{"compound": "amorphous-phase TiSi₂O₆", "system": "one CH4 molecule, most stable site in a single supercell, center 3.01 Å from the nearest unperturbed host atom, shortest guest–host distance d(H–O) = 2.42 Å, static", "method": "r2SCAN+rVV10", "remark": "a learned potential made the glass", "13th highest harmonic eigenfrequency of the guest with the glass immobilised [cm^-1]": 110}
{"compound": "dissociation of adsorbed CHCHCHC into adsorbed CCHCHC and H on Mo/Si-terminated tetragonal MoSi₂(110)", "method": "harmonic transition-state theory on RPBE//rev-vdW-DF2", "log10 k_fwd (s⁻¹) at 200 °C": 4.2, "log10 k_fwd (s⁻¹) at 300 °C": 5.8, "log10 k_fwd (s⁻¹) at 400 °C": 6.9, "log10 of the backward rate constant in site⁻¹ s⁻¹ at 300 °C and unit coverages": 6.3}
{"compound": "CHC(O)CHC(O)O* + O* -> CC(O)CHC(O)O* + OH* on Pt (111)", "method": "harmonic transition-state theory on rev-vdW-DF2", "remark": "this method missed its lab check on barriers", "log10 of the forward rate constant in site⁻¹ s⁻¹ at 200 °C and unit coverages": -1.1, "log10 of the forward rate constant in site⁻¹ s⁻¹ at 300 °C and unit coverages": 1.4, "log10 of the forward rate constant in site⁻¹ s⁻¹ at 400 °C and unit coverages": 3.2, "log10 of the backward rate constant in site⁻¹ s⁻¹ at 300 °C and unit coverages": 1.6}
{"compound": "SiC", "space_group": "P63mc", "system": "Be on Si's site at the C core of the basal 30° Shockley partial, 4H polytype, Burgers vector 1/3⟨1-100⟩, line along ⟨11-20⟩, glide plane (0001), core structure: glide set, with its core atoms paired along the line, one defect per 12.3 Å of line", "method": "r2SCAN", "remark": "this method missed its lab check in Si", "binding energy to the dislocation (positive = attractive) for a mid-gap Fermi level, charge state -1 at the core and -2 in the bulk [eV]": 0.45, "binding energy to the dislocation in charge state 0 (positive = attractive) [eV]": 1.45, "binding energy to the dislocation in charge state -1 (positive = attractive) [eV]": 0.94, "binding energy to the dislocation in charge state -2 (positive = attractive) [eV]": 0.15}